Computed values

hexagonal Cu1 Ti1 in P$\bar{6}$m2, hexagonal (at 2.5 GPa) was studied in GGA-PBE, where its density of states within about 0.2 eV of the Fermi level equals 1.032 states/eV per atom and its mean Fermi velocity equals 3.006 10⁵ m/s.

Within GGA-PBE, germanium-IV is found to have a density of states within about 0.2 eV of the Fermi level of 0.197 states/eV per atom.